At the r2SCAN level, tetragonal strontium titanate shows an elastic constant (C11) of 338 GPa, an elastic constant (C12) of 95.0 GPa, an elastic constant (C13) of 118 GPa, an elastic constant (C33) of 344 GPa, an elastic constant (C44) of 110 GPa and an elastic constant (C66) of 117 GPa. At the r2SCAN level, CaMgSn intermetallic (Pnma, #62) shows an elastic constant (C44) of 40.7 GPa, an elastic constant (C55) of 33.0 GPa and an elastic constant (C66) of 33.2 GPa. At the r2SCAN+rVV10 level, BaCaPtAl intermetallic (R3m, #160) shows an elastic constant (C11) of 46.4 GPa, an elastic constant (C12) of 35.4 GPa, an elastic constant (C13) of 11.9 GPa, an elastic constant (C33) of 32.5 GPa, an elastic constant (C44) of 5.1 GPa and an elastic constant (C14) of 3.9 GPa. At the r2SCAN+rVV10 level, YSbS₃ (P2₁/m, #11) shows an elastic constant (C46) of 2.2 GPa. According to r2SCAN, RhPtAuIn intermetallic (Pmmm, #47) has an elastic constant (C44) of 60.0 GPa, an elastic constant (C55) of 76.3 GPa and an elastic constant (C66) of 81.5 GPa. According to r2SCAN, Sr5Zn4Ga (P4/mmm) has an elastic constant (C11) of 48.8 GPa, an elastic constant (C12) of 18.8 GPa, an elastic constant (C13) of 19.6 GPa, an elastic constant (C33) of 48.3 GPa, an elastic constant (C44) of 23.6 GPa and an elastic constant (C66) of 23.2 GPa. According to r2SCAN+rVV10, C₁₆H₈Cl₂Cu₂N₄O₂ (P1̄, #2) has an elastic constant (C11) of 33.6 GPa, an elastic constant (C12) of 18.1 GPa, an elastic constant (C13) of 16.6 GPa, an elastic constant (C22) of 48.2 GPa, an elastic constant (C23) of 21.3 GPa and an elastic constant (C33) of 27.3 GPa. According to r2SCAN+rVV10, C₁₄H₂₀Cl₂N₂Na₂O₇S₂ (C2, #5) has an elastic constant (C46) of 0.3 GPa. At the r2SCAN level, Dy₃NiSi₂ (dysprosium nickel silicide) (Pnma, #62) shows an elastic constant (C44) of 67.5 GPa, an elastic constant (C55) of 51.5 GPa and an elastic constant (C66) of 62.8 GPa. According to r2SCAN, Y₂WCoSi₂C (Cm, #8) has an elastic constant (C46) of 2.0 GPa. At the r2SCAN level, La₂MoCrC₃ (lanthanum molybdenum chromium carbide) (Cm, #8) shows an elastic constant (C46) of -5.9 GPa. At the r2SCAN level, Fe₃NiP₈ (iron nickel phosphide) (P2/m, #10) shows an elastic constant (C46) of -0.5 GPa. According to r2SCAN+rVV10, HgIn₄Se₃ (mercury indium selenide) (Pmn2₁, #31) (remark: elastically unstable) has an elastic constant (C44) of 7.6 GPa, an elastic constant (C55) of 6.4 GPa and an elastic constant (C66) of -4.1 GPa. According to r2SCAN+rVV10, AgInAl₄Se₈ (silver indium aluminum selenide) (C2, #5) has an elastic constant (C44) of 30.6 GPa, an elastic constant (C55) of 15.7 GPa, an elastic constant (C66) of 31.5 GPa, an elastic constant (C15) of 1.2 GPa, an elastic constant (C25) of 0.2 GPa and an elastic constant (C35) of -1.0 GPa. According to r2SCAN, CaSc2GaO (P4/mmm) has an elastic constant (C11) of 185 GPa, an elastic constant (C12) of 65.4 GPa, an elastic constant (C13) of 35.0 GPa, an elastic constant (C33) of 178 GPa, an elastic constant (C44) of 60.8 GPa and an elastic constant (C66) of 77.8 GPa. At the r2SCAN level, AgZn₆Ga₅ intermetallic (Pmmm, #47) (remark: elastically unstable) shows an elastic constant (C11) of 104 GPa, an elastic constant (C12) of 58.8 GPa, an elastic constant (C13) of 42.7 GPa, an elastic constant (C22) of 149 GPa, an elastic constant (C23) of 51.3 GPa and an elastic constant (C33) of 110 GPa. According to r2SCAN, Zr₂MoB₂ (zirconium molybdenum boride) (P4/mbm, #127) has an elastic constant (C11) of 344 GPa, an elastic constant (C12) of 133 GPa, an elastic constant (C13) of 121 GPa, an elastic constant (C33) of 352 GPa, an elastic constant (C44) of 151 GPa and an elastic constant (C66) of 129 GPa. At the r2SCAN level, Ba₆Fe₈S₁₅ (barium iron sulfide) (I4/m, #87) shows an elastic constant (C16) of 3.7 GPa. According to r2SCAN, Ca₂AgBiS₄ (calcium silver bismuth sulfide) (Fmm2, #42) has an elastic constant (C11) of 101 GPa, an elastic constant (C12) of 27.0 GPa, an elastic constant (C13) of 38.8 GPa, an elastic constant (C22) of 105 GPa, an elastic constant (C23) of 25.1 GPa and an elastic constant (C33) of 91.4 GPa. According to r2SCAN+rVV10, Fe₂TaS₃ (iron tantalum sulfide) (P2₁/m, #11) has an elastic constant (C44) of 52.9 GPa, an elastic constant (C55) of 30.0 GPa, an elastic constant (C66) of 24.6 GPa, an elastic constant (C15) of 13.2 GPa, an elastic constant (C25) of 17.6 GPa and an elastic constant (C35) of 37.4 GPa. At the r2SCAN level, La₂Ag₂O₂TeSe (P4mm, #99) shows an elastic constant (C11) of 138 GPa, an elastic constant (C12) of 49.8 GPa, an elastic constant (C13) of 48.7 GPa, an elastic constant (C33) of 84.2 GPa, an elastic constant (C44) of 31.3 GPa and an elastic constant (C66) of 43.3 GPa. At the r2SCAN level, BiAlS₂ (bismuth aluminum sulfide) (C2/c, #15) shows an elastic constant (C46) of -8.2 GPa. According to r2SCAN, Sc6CuGa5 (Cmmm) has an elastic constant (C11) of 169 GPa, an elastic constant (C12) of 17.5 GPa, an elastic constant (C13) of 74.4 GPa, an elastic constant (C22) of 167 GPa, an elastic constant (C23) of 71.9 GPa and an elastic constant (C33) of 114 GPa. At the r2SCAN+rVV10 level, C₁₈H₃₂N₈O₂ (P1̄, #2) shows an elastic constant (C45) of -0.9 GPa, an elastic constant (C46) of 0.4 GPa and an elastic constant (C56) of -0.4 GPa. At the r2SCAN+U level, CaTi2O4-type magnesium chromite shows an elastic constant (C44) of 134 GPa, an elastic constant (C55) of 43.6 GPa and an elastic constant (C66) of 119 GPa. According to r2SCAN, Y3Rh4In (P4/mmm) has an elastic constant (C11) of 190 GPa, an elastic constant (C12) of 88.2 GPa, an elastic constant (C13) of 101 GPa, an elastic constant (C33) of 181 GPa, an elastic constant (C44) of 47.7 GPa and an elastic constant (C66) of 32.5 GPa. According to r2SCAN, Sc2Ta2C3 (C2/m) has an elastic constant (C11) of 291 GPa, an elastic constant (C12) of 84.9 GPa, an elastic constant (C13) of 118 GPa, an elastic constant (C22) of 392 GPa, an elastic constant (C23) of 83.1 GPa and an elastic constant (C33) of 398 GPa. According to r2SCAN+rVV10, Ba₃LaTe₄ (barium lanthanum telluride) (Cmmm, #65) has an elastic constant (C11) of 65.3 GPa, an elastic constant (C12) of 9.8 GPa, an elastic constant (C13) of 41.1 GPa, an elastic constant (C22) of 96.4 GPa, an elastic constant (C23) of 9.0 GPa and an elastic constant (C33) of 64.9 GPa. At the r2SCAN+rVV10 level, Ag₄GeTe₃ (Cc, #9) shows an elastic constant (C11) of 55.8 GPa, an elastic constant (C12) of 34.6 GPa, an elastic constant (C13) of 34.4 GPa, an elastic constant (C22) of 50.8 GPa, an elastic constant (C23) of 31.2 GPa and an elastic constant (C33) of 54.1 GPa. At the r2SCAN level, Sr₂Al₃O₆F (P1̄, #2) shows an elastic constant (C44) of 50.4 GPa, an elastic constant (C55) of 52.2 GPa, an elastic constant (C66) of 51.2 GPa, an elastic constant (C14) of 3.2 GPa, an elastic constant (C15) of -3.6 GPa and an elastic constant (C16) of -1.3 GPa. At the r2SCAN+U level, ZnNiP₂O₇ (P1̄, #2) shows an elastic constant (C44) of 49.5 GPa, an elastic constant (C55) of 62.2 GPa, an elastic constant (C66) of 71.1 GPa, an elastic constant (C14) of 4.3 GPa, an elastic constant (C15) of 27.8 GPa and an elastic constant (C16) of -2.2 GPa. At the r2SCAN+U level, CoGa₂GeO₆ (C2/c, #15) shows an elastic constant (C44) of 91.3 GPa, an elastic constant (C55) of 76.1 GPa, an elastic constant (C66) of 52.2 GPa, an elastic constant (C15) of 6.9 GPa, an elastic constant (C25) of 28.5 GPa and an elastic constant (C35) of -18.9 GPa.